Calculated properties

With r²SCAN, we obtain for tetragonal BaMg₂Si₂ [I4/mmm] a highest phonon frequency ω_max of 360 cm^-1, a ⟨ω_ph⟩ of 197 cm^-1, a first-moment Debye temperature of 378 K, a width of the largest phonon bandgap of 31 cm^-1, an energy of zero-point lattice vibrations of 36.7 meV atom⁻¹ and a specific isochoric heat capacity c_v at T = 298 K of 0.473 J/g·K. Calculations on rhombohedral Rb₄ZnSb₂ [R3̄m] with r2SCAN+rVV10 yield a highest phonon frequency ω_max of 294 cm^-1, a maximum ω_LO(Γ) of 294 cm^-1, a ⟨ω_ph⟩ of 77 cm^-1, a first-moment Debye temperature of 148 K, a width of the largest phonon bandgap of 126 cm^-1 and an energy of zero-point lattice vibrations of 14.3 meV atom⁻¹. Calculations on orthorhombic Rb₂AgVS₄ [Fddd] with r2SCAN+rVV10 yield a highest phonon frequency ω_max of 482 cm^-1, a ⟨ω_ph⟩ of 182 cm^-1, a first-moment Debye temperature of 349 K, a width of the largest phonon bandgap of 108 cm^-1, an energy of zero-point lattice vibrations of 33.8 meV atom⁻¹ and a specific isochoric heat capacity c_v at T = 298 K of 0.398 J/g·K. With r2SCAN+rVV10, we obtain for GaSiPS [P3m1] a highest phonon frequency ω_max of 497 cm^-1, a maximum ω_LO(Γ) of 495 cm^-1, a ⟨ω_ph⟩ of 272 cm^-1, a first-moment Debye temperature of 523 K, a width of the largest phonon bandgap of 41 cm^-1 and an energy of zero-point lattice vibrations of 50.7 meV atom⁻¹. Calculations on monoclinic MgBr₂·2H₂O [C2/m] with r2SCAN+rVV10 yield a highest phonon frequency ω_max of 3645 cm^-1, a maximum ω_LO(Γ) of 3645 cm^-1, a ⟨ω_ph⟩ of 851 cm^-1, a first-moment Debye temperature of 1633 K, a width of the largest phonon bandgap of 1880 cm^-1 and an energy of zero-point lattice vibrations of 158.3 meV atom⁻¹. Calculations on trigonal KNiIO₆ [P312] with r²SCAN yield a highest phonon frequency ω_max of 721 cm^-1, a maximum ω_LO(Γ) of 721 cm^-1, a ⟨ω_ph⟩ of 401 cm^-1, a first-moment Debye temperature of 768 K, a width of the largest phonon bandgap of 105 cm^-1 and an energy of zero-point lattice vibrations of 74.5 meV atom⁻¹. Calculations on orthorhombic Sr₂ZnBiAs [Cmc2₁] with r2SCAN+rVV10 yield a highest phonon frequency ω_max of 240 cm^-1, a maximum ω_LO(Γ) of 240 cm^-1, a ⟨ω_ph⟩ of 111 cm^-1, a first-moment Debye temperature of 213 K, a width of the largest phonon bandgap of 32 cm^-1 and an energy of zero-point lattice vibrations of 20.6 meV atom⁻¹. Calculations on triclinic Cu₂InAlSe₂S₂ [P1] with r²SCAN yield a highest phonon frequency ω_max of 442 cm^-1, a maximum ω_LO(Γ) of 442 cm^-1, a ⟨ω_ph⟩ of 190 cm^-1, a first-moment Debye temperature of 364 K, a width of the largest phonon bandgap of 30 cm^-1 and an energy of zero-point lattice vibrations of 35.3 meV atom⁻¹. Calculations on tetragonal Ba₂AuTe₂F₂ [P4̄m2] with r2SCAN+rVV10 yield a highest phonon frequency ω_max of 254 cm^-1, a ⟨ω_ph⟩ of 124 cm^-1, a first-moment Debye temperature of 238 K, a width of the largest phonon bandgap of 27 cm^-1, an energy of zero-point lattice vibrations of 23.0 meV atom⁻¹ and a specific isochoric heat capacity c_v at T = 298 K of 0.220 J/g·K. Calculations on trigonal Sm₂O₂Se [P3̄m1] with r²SCAN yield a highest phonon frequency ω_max of 545 cm^-1, a maximum ω_LO(Γ) of 545 cm^-1, a ⟨ω_ph⟩ of 242 cm^-1, a first-moment Debye temperature of 464 K, a width of the largest phonon bandgap of 52 cm^-1 and an energy of zero-point lattice vibrations of 45.0 meV atom⁻¹. Calculations on triclinic HfZrO₄ [P1̄] with r²SCAN yield a highest phonon frequency ω_max of 803 cm^-1, a maximum ω_LO(Γ) of 803 cm^-1, a ⟨ω_ph⟩ of 372 cm^-1, a first-moment Debye temperature of 713 K, a width of the largest phonon bandgap of 0 cm^-1 and an energy of zero-point lattice vibrations of 69.1 meV atom⁻¹. Calculations on orthorhombic Na₃AgS₂ [Ibam] with r²SCAN yield a highest phonon frequency ω_max of 339 cm^-1, a maximum ω_LO(Γ) of 339 cm^-1, a ⟨ω_ph⟩ of 167 cm^-1, a first-moment Debye temperature of 321 K, a width of the largest phonon bandgap of 0 cm^-1 and an energy of zero-point lattice vibrations of 31.1 meV atom⁻¹. With r²SCAN, we obtain for LaZr3F15 [R3m] a highest phonon frequency ω_max of 680 cm^-1 and a maximum ω_LO(Γ) of 659 cm^-1. Calculations on φ-AgIn2 [I4/mcm] with r²SCAN yield a highest phonon frequency ω_max of 170 cm^-1, a ⟨ω_ph⟩ of 80 cm^-1, a first-moment Debye temperature of 154 K, a width of the largest phonon bandgap of 0 cm^-1, an energy of zero-point lattice vibrations of 14.9 meV atom⁻¹ and a specific isochoric heat capacity c_v at T = 298 K of 0.218 J/g·K. With r²SCAN, we obtain for tetragonal Np₂Se₅ [P4₂/nmc] a highest phonon frequency ω_max of 177 cm^-1, a ⟨ω_ph⟩ of 115 cm^-1, a first-moment Debye temperature of 220 K, a width of the largest phonon bandgap of 0 cm^-1, an energy of zero-point lattice vibrations of 21.3 meV atom⁻¹ and a specific isochoric heat capacity c_v at T = 298 K of 0.195 J/g·K. Calculations on hexagonal Ba₃V₂O₃S₄ [P6₃] with r²SCAN yield a highest phonon frequency ω_max of 857 cm^-1, a maximum ω_LO(Γ) of 853 cm^-1, a ⟨ω_ph⟩ of 245 cm^-1, a first-moment Debye temperature of 471 K, a width of the largest phonon bandgap of 320 cm^-1 and an energy of zero-point lattice vibrations of 45.6 meV atom⁻¹.